With r²SCAN ΔSCF on r²SCAN+rVV10 geometries, we obtain for a surface Al atom (bonded to 5 O, and to O of the adsorbate; 1.6 Å below the adsorbate-free surface's top heavy atom) beside intact adsorbed EtOH on hydroxyl-terminated alpha-Al2O3(1-102) with 4.1 terminal and 4.1 bridging OH groups per square nanometer (adsorption density 0.82 nm⁻²) an Al 2p3/2 chemical shift referenced to the substrate's own Al 2p3/2 line of 0.26 eV, an initial-state part of BE(Al 2p3/2) − BE(substrate Al 2p3/2) of 0.09 eV and a final-state contribution to the Al 2p3/2 core-level shift relative to the substrate peak of 0.17 eV.
Calculations on a surface Al atom (bonded to 3 N, and to Br of the adsorbate; 1.7 Å below the adsorbate-free surface's top heavy atom) beside reacted HBr (split into Br (on Al) and H (on F)) on AlN (0001) face with adsorbed fluorine (F/top-layer Al atomic ratio = 0.75) (adsorption density 1.00 nm⁻²) with PBEsol ΔSCF on r²SCAN+rVV10 geometries (remark: its lab check passed, but had no case like this; the slab has an unscreened polarization field; the slab's own field lowers the top's lines by roughly 0.55 eV against the substrate's; other products may be lower) yield an Al 2p3/2 chemical shift referenced to the substrate's own Al 2p3/2 line of 0.24 eV.